DFT results

MACE-MPA-0 (machine-learned potential) predicts that GeO₆PbTiZr [Pmm2] (remark: doubtful: it relaxed to a cell whose proportions differ from the given one's by over 8%) has a volume of 14.7 A^3/atom. PBE gives FeNi₃Si₄ [R3] a volume of 11.3 A^3/atom. PBEsol predicts that CuAu-ordered GaInSb₂ has a volume of 31.6 A^3/atom. rev-vdW-DF2 predicts that Ge₂Te₅Y₂ [P-3m1] ((0001) biaxial strain, ε = +1.5%) has a volume of 31.5 A^3/atom.